First-principles data

Compound; Symmetry; System; Method; Remark; Result
interstitial H in the near-interface region of the HfO₂/GaAs(110) system; -; 5.4 Å into the amorphous HfO2 from interface 1, the upper (110) face of GaAs against HfO2, bonded to 1 O at charge +1, bonded to 2 Hf at charge -1; TASK; "one site in one model; shallow levels aren't counted"; "stable charge with the Fermi level at the VBM of GaAs 1 e; stable charge with the Fermi level at the CBM of GaAs -1 e"
β-trisilicon tetranitride; P6₃/m; defect pair of a Hf-for-Si substitution and a vacant N site, energetically preferred configuration in each charge state; HSE; not checked against measurements; "relaxation volume (charge -1, Fermi level at the valence band top) 8.6 Å³; relaxation volume (charge -1, Fermi level at the conduction band bottom) 6.4 Å³; slope of the formation energy with tensile biaxial strain in the (001) plane (charge -1, Fermi level at the valence band top) -231 meV/%; slope of the formation energy with tensile strain under uniaxial stress along [100] (charge -1, Fermi level at the valence band top, minimum over orientations) -126 meV/%; slope of the formation energy with tensile strain under uniaxial stress along [100] (charge -1, Fermi level at the valence band top, maximum over orientations) -34 meV/%"
wurtzite gallium mononitride; -; Ru interstitial, charge +1, spin 1/2, about Cs symmetry, nucleus: Ru with 6 N at 2.21 to 2.50 Å and 6 Ga at 2.28 to 2.69 Å, part of the defect and with the most spin; DD-PBE0 on HSE06 geometries; "transition-metal guests' couplings missed their lab check; this charge is never the stable one; the orbital term is left out, and may be large"; "isotropic ¹⁰¹Ru hyperfine coupling a 36.9 MHz; axial ¹⁰¹Ru hyperfine coupling b (A∥ = a + 2b) -30.4 MHz"
a-Hf₂Si₂O₅N₂; -; reaction Hf-O + NH3 → Hf-NH2 + H-O of one molecule with one Hf-O bond, lowest obtained in a survey of bonds of the same type; r2SCAN on r2SCAN+rVV10 geometries; "barely checked against measurements; a learned potential made the glass; probably about 0.2 eV too low, to judge by coupled cluster on molecules; the search is unsure in glasses with a metal; includes a lasting rearrangement of the glass"; transition-state energy (relative to the free gas and the empty glass) 0.00 eV
ZnTe (F-43m) with As on 6.25% of the Te sites (1.1×10²¹ cm⁻³); -; periodic array of neutral dopants, at the undoped r2SCAN+rVV10 lattice, no spin-orbit coupling; LAK on r2SCAN geometries; the same calculation in HSE06 missed its lab check; "rise of the absorption edge (undoped host with as many holes in rigid bands) 0.454 eV; optical effective mass (undoped host with as many holes in rigid bands) 0.548 m_e; unscreened plasma energy (undoped host with as many holes in rigid bands) 1.67 eV"
bixbyite indium sesquioxide; -; Be-for-In substitution, charge -1, C1 symmetry, further mode above the host's phonon bands: the only one, largest on an O with 3 In as neighbours; r²SCAN; -; harmonic wavenumber 679 cm-1
heterobilayer of monolayer H-MoTe₂ over a polar monolayer of CuGaP₂Se₆; -; √3×√3 on 1×1 cells, rotated by 30°, the polar layer strained to fit; r2SCAN+rVV10; not checked against measurements; "biaxial strain of the CuGaP2Se6 layer -3.04 %; magnitude of the electrostatic potential step across a lone CuGaP2Se6 layer on this lattice 0.001 V; biaxial strain of the H-MoTe2 layer 0.00 %"
the reaction CCCH2CH2CHO* + O* → CCCH2CH2CO* + OH* on Ir(100); -; -; harmonic transition-state theory on optB88-vdW//rev-vdW-DF2; the same calculation in rev-vdW-DF2 missed its lab check on barriers; "log10 of the forward rate constant in s⁻¹ (200 °C, per site at unit coverages) 8.6; log10 of the forward rate constant in s⁻¹ (300 °C, per site at unit coverages) 9.4; log10 of the forward rate constant in s⁻¹ (400 °C, per site at unit coverages) 9.9; log10 of the backward rate constant in s⁻¹ (300 °C, per site at unit coverages) 3.0"
beta-Ga2O3; C2/m; Ag on Ga's site, charge +1, spin 1/2, on the Ga site with 6 O at a mean 2.00 Å, about C1 symmetry, nucleus: O with 3 Ga at 1.87 to 2.04 Å and 1 Ag at 2.22 Å, 4.36 Å from the atom with the most spin; HSE; -; net p spin on the atom (in its PAW sphere) 0.149 electrons
HfSiO4; I41/amd; N on O's site next to Ti on Hf's site, in its lowest form at each charge; HSE; "the supercell may bias an open shell's anisotropy; its two charges lie on unlike sites or axes; not checked against measurements"; "transition level above the valence band top at a hydrostatic volume change of -1.5% (+1/0) 1.837 eV; transition level above the valence band top at a hydrostatic volume change of +1.5% (+1/0) 1.905 eV; transition level above the valence band top at -2% biaxial strain in the (001) plane (+1/0) 1.877 eV; transition level above the valence band top at +2% biaxial strain in the (001) plane (+1/0) 1.921 eV; transition level above the valence band top at -1% strain under uniaxial stress along [100] in the most favourable orientation (+1/0) 1.863 eV; transition level above the valence band top at +1% strain under uniaxial stress along [100] in the most favourable orientation (+1/0) 1.867 eV"
reaction NiCp(NO)* → Ni(NO)* + (Cp)* on Ni-terminated δ-Ni2Si(100) (axes b < a < c) precovered with 13.4 Si per nm²; -; A = 1.05 nm²; r2SCAN+rVV10//rev-vdW-DF2; "the same calculation in rev-vdW-DF2 missed its lab check on clean surfaces' barriers; an adsorbed state may be short-lived; the barrier may be too high, as the path starts above the reactants' lowest state; the surface itself rearranges; DFT didn't follow the whole path"; activation barrier from the adsorbed reactant 1.72 eV
amorphous In-Ga-Zn oxide (In:Ga:Zn = 5:1:3); -; "In atom (bonded to 5 O and 1 H; to 6 O without the defect; 2.09 Å from the defect) at an O vacancy holding one H (charge -1; as H on metal; the missing O was bonded to 3 In and 1 Zn; nearest metals In at 2.0 Å, In at 2.0 Å, Zn at 2.3 Å, In at 2.5 Å and In at 3.7 Å)"; r²SCAN; "such values missed their lab check, which had only other elements; a learned potential made the glass; it may ionize in a larger cell; metals trap two of the electrons, and in HSE06 such forms are almost never as stable as charge +1"; "quadrupole coupling C_Q of ¹¹⁵In -135 MHz; field-gradient asymmetry η 0.74"
nitrided 4H-SiC/SiO₂ stack with (0001) and (000-1) interfaces; -; "interstitial H (charge +1; 1.1 Å into the amorphous SiO2 from the interface at the Si face (0001) of 4H-SiC; nearest its centre are H at 0.0 Å, C at 1.1 Å and H at 1.8 Å) in a stack"; PBEsol on HSE06 geometries; "atoms' shifts narrowly missed their lab check; one small model of the interface"; initial-state Si 2p binding-energy shift caused by the defect (one atom 3.9 Å from the defect's centre) 0.50 eV
atomic iodine adsorbed on ruthenium (0001) with CH₃ preadsorbed at 6.9 per nm²; -; A = 1.02 nm²; rev-vdW-DF2; this method missed its lab check on clean surfaces; "adsorption energy (negative if bound) -3.09 eV; change in adsorption energy from the clean surface (positive if weaker) 0.61 eV"
a-In-Ga-O (cation ratio In:Ga = 1:1); -; "In atom (bonded to 5 O; 3.75 Å from the defect) at an O vacancy (charge 0; the missing O was bonded to 2 In and 2 Ga; nearest metals Ga at 1.3 Å, In at 1.9 Å, In at 2.2 Å, Ga at 2.6 Å and Ga at 3.6 Å)"; LAK on r2SCAN geometries; "such values missed their lab check, which had only other elements; a learned potential made the glass"; quadrupole coupling C_Q of ¹¹⁵In 362 MHz
zinc-blende GaP; F-43m; Au on Ga's site, charge -1, spin 1/2, about Cs symmetry, nucleus: P with 4 Ga at 2.36 to 2.38 Å, 7.69 Å from the atom with the most spin, mean of 2 alike; HSE; the isotropic part lacks core polarization; "principal ³¹P hyperfine value (smallest in size) 20.0 MHz; principal ³¹P hyperfine value (middle in size) 20.6 MHz; principal ³¹P hyperfine value (largest in size) 47.6 MHz"
Si(111) with every atop Si site capped by one H atom; -; ordered monolayer of the alkene C8H3F5 (Si-H* + R-CH=CH2 → Si-CH2CH2R*, R = pentafluorophenyl), areal density 2.61 nm⁻², 1-molecule supercell; rev-vdW-DF2; -; "mean number of bonds to the surface 1 per molecule; bond length from the molecule's C to the surface's Si 1.91 Å"
magnesium monoxide (MgO); Fm-3m; Ge-for-Mg substitution, +1 charge state, total spin 1/2, nearly octahedral (Oh) symmetry; DD-PBE0 on HSE06 geometries; this charge is never the stable one; "net spin on all the Ge atoms 0.36 electrons; net spin on all the Mg atoms 0.04 electrons; net spin on all the O atoms 0.60 electrons"
m-hafnium dioxide; -; defect pair of an Al-for-Hf substitution and the Cu interstitial, charge +1, spin 1/2, about C1 symmetry, nucleus: O with 1 Cu at 1.92 Å and 3 Hf at 2.12 to 2.18 Å, 1.92 Å from the atom with the most spin; r2SCAN on HSE06 geometries; -; "quadrupole coupling eQVzz/h of ¹⁷O -2.97 MHz; net spin on the atom (in its Voronoi cell) 0.086 electrons"
clean Ge(100)-p(2×2) surface with asymmetric dimers; -; "C atom (bonded to H, C and N; C-C 1.36 Å, C-N 1.38 Å) of intact adsorbed pyrrole, 0.78 nm⁻² coverage"; r2SCAN+rVV10; -; "bond length C-H 1.08 Å; height above the adsorbate-free surface's top heavy atom 2.2 Å"
the reaction SiF(CH3)2* → SiFCH3* + CH3* on Pt(111); -; -; harmonic transition-state theory on r2SCAN+rVV10//rev-vdW-DF2; the same calculation in rev-vdW-DF2 missed its lab check on barriers; "log10 of the forward rate constant in s⁻¹ (200 °C) 8.6; log10 of the forward rate constant in s⁻¹ (300 °C) 9.2; log10 of the forward rate constant in s⁻¹ (400 °C) 9.7; log10 of the backward rate constant in s⁻¹ (300 °C, per site at unit coverages) 3.0"
the reaction Mo((CH3)3CNH2)((CH3)3CN)(NH)* → Mo((CH3)3CN)(NH)* + (CH3)3CNH2* on Mo/N-terminated β-Mo2N(001); -; -; optB88-vdW//rev-vdW-DF2; "this method puts whole depositions too far uphill; the program warned about an electronic state"; reaction energy (each species adsorbed separately) -0.54 eV
(Be + W)-doped rutile TiO₂ (16-f.u. cell, Ti sites substituted with 1 Be and 1 W); -; relaxed to zero stress, lowest-energy configuration sampled, SG P1; r2SCAN+rVV10; "not checked against measurements; the rutile cell is partly reconstructed; the rutile cell can't hold a distortion that may lower it"; "effective coordination number of W 5.3; largest displacement of W from its ideal site 0.20 Å; mean bond length of Be 1.640 Å; shortest bond of Be 1.594 Å; effective coordination number of Be 3.8; largest displacement of Be from its ideal site 1.56 Å"
amorphous InGaZnO_x (In/Ga/Zn molar ratio 3/2/1); -; "O atom (of a hydroxyl; neighbours Ga at 2.02 Å (which has 5 O), In at 2.17 Å (6 O), In at 2.21 Å (6 O); H at 0.994 Å; 0.99 Å from the defect) at interstitial H (charge +1; as a hydroxyl; nearest metals Ga at 2.4 Å, Ga at 2.6 Å, Ga at 2.6 Å, In at 2.6 Å and In at 2.9 Å)"; r²SCAN; "not checked against measurements; a learned potential made the glass; without the cell's charged background, about 0.2 eV higher per unit of positive charge; with the core hole its sign may differ"; "initial-state O 1s binding-energy shift (relative to its element's mean in the defect-free film) 1.32 eV; initial-state O 1s binding-energy shift (relative to the same atom without the defect) 1.41 eV"